Calculated properties

r²SCAN predicts that an O atom (bonded to 2 In and 1 Zn; to 3 In and 1 Zn without the defect; 3.50 Å from the defect) at an O vacancy (charge +2; the missing O was bonded to 2 In and 2 Zn; nearest metals Zn at 2.2 Å, In at 2.3 Å, In at 2.5 Å, Zn at 2.5 Å and In at 3.4 Å) in amorphous phase of In-Ga-Zn-O with 10:1:1 cation stoichiometry (remark: not checked against measurements; a learned potential made the glass; without the cell's charged background, about 0.2 eV higher per unit of positive charge; with the core hole its sign may differ) has an O 1s BE shift (initial state only) vs. mean O BE of the defect-free film of -0.27 eV and a change in the atom's initial-state O 1s binding energy on introducing the defect of -0.34 eV.
CCSD(T)//ωB97X-D3(BJ) gives the gas-phase oxidative addition Rh(MeCp) + GeH4 → RhH(GeH3)(MeCp) (remark: the same calculation in ωB97M-V missed its lab check on transition metals' reaction enthalpies; a species has a lower, rearranged form; a species has a lower isomer) a Δ<sub>r</sub>H(298 K) of -197.3 kJ/mol.
r2SCAN+rVV10 predicts that HfO<sub>2</sub> + 6.25 at.% Ba + 12.5 at.% Ta (cation basis), orthorhombic Pbca, antipolar (cell and ions relaxed to zero stress, single Hf<sub>26</sub>Ta<sub>4</sub>Ba<sub>2</sub>O<sub>64</sub> SQS cell) has an O effective coordination number of 3.2 and an average bond distance of O to its bonded neighbors of 2.122 Å.
r²SCAN gives a Ga atom (bonded to 4 O; 3.91 Å from the defect) at an O vacancy (charge 0; the missing O was bonded to 1 In and 2 Ga; nearest metals Ga at 1.4 Å, In at 1.9 Å, Ga at 2.2 Å, In at 3.6 Å and Ga at 3.7 Å) in amorphous In-Ga-O with In:Ga = 1:1 (remark: not checked against measurements; a learned potential made the glass; with the core hole its sign may differ) a Ga 1s BE shift (initial state only) vs. mean Ga BE of the defect-free film of 0.13 eV and a change in the atom's initial-state Ga 1s binding energy on introducing the defect of -0.10 eV.